Simulation summary

When H interstitial near the amorphous HfO₂/amorphous SiO₂ interface (5.5 Å into the amorphous HfO2 from interface 2, bonded to 1 O at charge +2, bonded to 3 Hf at charge -1) is calculated with HSE06 (remark: one site in one model; a metastable level; the glass itself may hold the carrier; the H stays a proton, with its electrons on the stack's own atoms; this method missed its lab check), the (+1/0) charge transition level above the a-HfO₂ VBM is 5.26 eV, the conduction band minimum of amorphous HfO₂ minus the (+1/0) charge transition level is 0.30 eV, the (+1/0) charge transition level above the a-SiO₂ VBM is 5.82 eV and the conduction band minimum of amorphous SiO₂ minus the (+1/0) charge transition level is 1.66 eV.
When an O vacancy near the interface of amorphous HfO2 on amorphous Al2O3 (4.2 Å into the amorphous Al2O3 from interface 2, at a site bonded to 3 Al) is calculated with HSE06 (remark: one site in one model; a metastable level; a nearby site is lower; a lower state of another sort isn't counted; a lower structure may be missing; this method missed its lab check), the (+2/+1) charge transition level above the a-HfO₂ VBM is 4.27 eV, the conduction band minimum of amorphous HfO₂ minus the (+2/+1) charge transition level is 1.29 eV, the (+2/+1) charge transition level above the a-Al₂O₃ VBM is 4.19 eV and the conduction band minimum of amorphous Al₂O₃ minus the (+2/+1) charge transition level is 1.25 eV.